First-principles data

According to r2SCAN+D3(BJ), thallium(III) oxychloride (space group Pmmn) has a V/N of 21.0 Å^3/atom.

At the HSE06 level, the cesium vanadium manganese fluoride Cs2VMnF6 (space group Fm-3m) (in the Rb2VMnF6 lattice) shows a lowest zone-centre optic mode frequency (negative when imaginary) of 88.47 1/cm.